Simulation summary

formula  space group  case  method  remark  near-Fermi-level density of states (DOS, window half-width ≈ 0.2 eV) [states/eV per atom]
BaLaTe2  R-3m  (11-20) slab, slab thickness = 11.6 Å  optB86b-vdW  doubtful  1.516
LuPb2  I4/mmm  (100) slab, slab thickness = 5.8 Å  HSE06  -  0.727